[DFT (r2SCAN)] Tb4CuAl12 in Im-3m, No. 229: compression modulus = 84 GPa